Simulation summary

- CuO (cupric oxide) (space group P4_2/mmc), (101) surface plane, film thickness 10.1 Å: DFT-PBEsol average distance from each atom to its closest neighbor 1.874 Å, film thickness (nucleus to nucleus) 8.584 Å, closest atom–atom distance 1.821 Å
- ordered W0.5Mo0.5Te2 (space group P-6m2), point defect I_Te (next to 3 Mo), 1 in every 16 substituted: rev-vdW-DF2 theoretical widest gap in the density of states around EF 0.530 eV, theoretical E_LUMO − E_HOMO 0.000 eV
- Ru2Cu3Al5 (space group C2/m), (110) surface plane, film thickness 4.0 Å: DFT-PBEsol surface energy 2.0 J m⁻²
- FeNiB (space group Ima2), (010) surface plane, film thickness 7.5 Å: DFT (LDA) electron work function 3.8 eV
- ordered In0.75Ga0.25As (space group Amm2): PBE+D3(BJ) cell volume per atom 27 Å³/atom
- zinc-blende GaP (space group F-43m), neutral Ga vacancy, 32-atom cell: PBE+D3(BJ) (remark: doubtful: the moment doesn't fit the electron count, so bands are partly filled on this k-mesh) total magnetic moment per cell 1.872 μB, max. atomic spin moment ms 0.130 μB
- zinc-blende gallium nitride, (110) surface plane, film thickness 4.8 Å: HSE06@PBE theoretical minimum direct band gap 2.813 eV; vs measured: bulk GaN (zincblende, F-43m): band gap = 3.3 eV (0 K, direct)
- Ni3RuPt2 (space group C2/m), point defect Cu_Ni (site 1 of 2), with 5.56% copper: DFT-PBEsol density of states within about 0.4 eV of the Fermi energy 1.499 states/eV per atom, spin polarization near EF -14.27 %, total magnetic moment per cell 8.773 μB, max. atomic spin moment ms 0.495 μB